La₂Pt₄Ga₃Si (space group P4̄m2), neutral antisite La on the Ga sublattice (4-fold site), 30-atom supercell, referenced to the pure elements by r2SCAN meta-GGA => defect formation enthalpy ΔH_f 1.67 eV
InAlPSb (space group P3m1), neutral antisite Al on the Sb sublattice, 36-atom supercell, referenced to the pure elements by MS-B86bl (remark: doubtful: it includes the strain energy of another functional's geometry) => defect formation enthalpy ΔH_f 0.83 eV